{"compound": "ordered Hg0.5Zn0.5S0.5Te0.5", "space_group": "I212121", "system": "neutral Hg vacancy (V_Hg), 32-atom cell, μi = μi(pure element)", "method": "PET-OMat-S (machine-learned potential)", "formation energy [eV]": 1.1}
{"compound": "TiPd6Bi", "space_group": "P4/mmm", "system": "neutral Ti-on-Bi antisite, 32-atom cell, from the pure elements", "method": "SevenNet-0 (machine-learned potential)", "formation energy [eV]": -1.0}
{"compound": "IrCuGeS4", "space_group": "Imma", "system": "neutral Cu vacancy (V_Cu), 28-atom cell, μi = μi(pure element)", "method": "DFT-PBEsol", "formation energy [eV]": 1.1}
{"compound": "MgScZr", "space_group": "P4/nmm", "system": "neutral O interstitial, 24-atom cell, from the pure elements", "method": "DFT-r2SCAN", "formation energy [eV]": -5.9}
{"compound": "Ti5NbC6", "space_group": "P-3m1", "system": "neutral O interstitial (O_i), 48-atom cell, μi = μi(pure element)", "method": "DFT-r2SCAN", "formation energy [eV]": 2.2}
{"compound": "Ca2MnPd9", "space_group": "P4/mmm", "system": "neutral Ca vacancy, 24-atom cell, from the pure elements", "method": "DFT-r2SCAN", "formation energy [eV]": 3.8}
{"compound": "Zn7Au4Ca3", "space_group": "P-1", "system": "neutral Au vacancy (V_Au) (5-fold site), 28-atom cell, μi = μi(pure element)", "method": "PET-MAD-S 1.6 (machine-learned potential)", "formation energy [eV]": 2.0}
{"compound": "RbNa2Cu3P2", "space_group": "R-3m", "system": "neutral Na vacancy, 32-atom cell, from the pure elements", "method": "DFT (LDA)", "remark": "doubtful: it includes the strain energy of another functional's geometry", "formation energy [eV]": 1.8}
{"compound": "Al4YSr", "space_group": "F-43m", "system": "neutral Al vacancy (V_Al), 24-atom cell, μi = μi(pure element)", "method": "DFT-HSE06", "remark": "doubtful: it includes the strain energy of another functional's geometry", "formation energy [eV]": 1.7}
{"compound": "Sn3Pd12W", "space_group": "P4/mmm", "system": "neutral Pd vacancy (V_Pd) (site 3 of 5), 32-atom cell, μi = μi(pure element)", "method": "N12", "remark": "doubtful: it includes the strain energy of another functional's geometry", "formation energy [eV]": 1.7}
{"compound": "ordered In0.75Al0.25Sb", "space_group": "Pm", "system": "neutral Al vacancy (V_Al), 32-atom cell, μi = μi(pure element)", "method": "DFT-HSE06", "remark": "doubtful: it includes the strain energy of another functional's geometry", "formation energy [eV]": 3.3}
{"compound": "Hf3Rh2NiGa3", "space_group": "P31m", "system": "neutral Ga-on-Hf antisite, 27-atom cell, from the pure elements", "method": "optB86b-vdW", "remark": "doubtful: it includes the strain energy of another functional's geometry", "formation energy [eV]": 1.4}
{"compound": "AuNiV2", "space_group": "P4/mmm", "system": "neutral Ni vacancy (Vac_Ni), 32-atom cell, μi = μi(pure element)", "method": "PET-OMat-S (machine-learned potential)", "formation energy [eV]": 1.9}
{"compound": "TaCuAl2", "space_group": "P4/mmm", "system": "neutral Cu-on-Al antisite, 32-atom cell, from the pure elements", "method": "DFT-PBEsol", "formation energy [eV]": 0.5}
{"compound": "Ga6InSb7", "space_group": "P1", "system": "neutral Sb vacancy (V_Sb) (site 3 of 7), 28-atom cell, μi = μi(pure element)", "method": "DFT (LDA)", "remark": "doubtful: it includes the strain energy of another functional's geometry", "formation energy [eV]": 3.1}
{"compound": "ZrS2I2", "space_group": "C2/m", "system": "neutral Zr-on-S antisite (site 1 of 2), 30-atom cell, from the pure elements", "method": "rVV10", "formation energy [eV]": 1.3}
{"compound": "D022 Al3Nb", "space_group": "I4/mmm", "system": "neutral Nb vacancy (V_Nb), in the niobium-rich limit, using a cell of 36 atoms", "method": "DFT-PBEsol", "formation energy [eV]": 2.6}
{"compound": "SnGaMg6", "space_group": "P4/mmm", "system": "neutral antisite Ga on the Mg sublattice (Ga_Mg) (next to 4 Ga and 8 Mg), 32-atom cell, μi = μi(pure element)", "method": "SCAN+rVV10", "remark": "doubtful: it includes the strain energy of another functional's geometry", "formation energy [eV]": -0.2}
{"compound": "Al2Fe", "space_group": "Fddd", "system": "neutral Fe vacancy (V_Fe), in the iron-rich limit, using a cell of 48 atoms", "method": "LAK", "remark": "doubtful: it includes the strain energy of another functional's geometry", "formation energy [eV]": 1.7}
{"compound": "CdMg2TeO6", "space_group": "R3", "system": "neutral Te vacancy (V_Te), 40-atom cell, μi = μi(pure element)", "method": "PBEsol+D3(BJ)", "remark": "doubtful: it includes the strain energy of another functional's geometry", "formation energy [eV]": 13.9}
{"compound": "Al5Ag3", "space_group": "P1", "system": "neutral Al vacancy (V_Al) (site 5 of 5), in the silver-rich limit, using a cell of 32 atoms", "method": "DFT-HSE06", "remark": "doubtful: it includes the strain energy of another functional's geometry", "formation energy [eV]": 1.0}
{"compound": "TaMo3Se6Te2", "space_group": "Cm", "system": "neutral Se vacancy (site 3 of 6), 24-atom cell, from the pure elements", "method": "DFT-r2SCAN", "remark": "doubtful: it includes the strain energy of another functional's geometry", "formation energy [eV]": 2.8}
{"compound": "Zn2IrTa", "space_group": "I-4m2", "system": "neutral Zn vacancy (V_Zn) (site 2 of 2), 32-atom cell, μi = μi(pure element)", "method": "DFT (LDA)", "remark": "doubtful: it includes the strain energy of another functional's geometry", "formation energy [eV]": 1.4}
{"compound": "NiIrMnV", "space_group": "Pmmm", "system": "neutral antisite Mn on the Ir sublattice (Mn_Ir), 32-atom cell, μi = μi(pure element)", "method": "r2SCAN+rVV10", "remark": "doubtful", "formation energy [eV]": 0.9}